Computed values

## IrO4Si (space group No. 4)
PET-MAD, harmonic, on a structure that the potential relaxed and DFT didn't results
lowest zone-center optical phonon frequency (MLIP, imaginary shown as negative): 32 cm⁻¹
highest zone-centre mode wavenumber from an ML force field neglecting LO/TO splitting: 1212 cm⁻¹
phonon ω_min over cell-doubling q (ML potential, < 0 if imaginary): 8 cm⁻¹
frequency of the most unstable phonon mode with a machine-learned interatomic potential (negative, or 0 if all modes are stable): 0 cm⁻¹
maximum phonon frequency (machine-learning potential): 1212 cm⁻¹
mean phonon frequency ⟨ω⟩ (MLIP): 483 cm⁻¹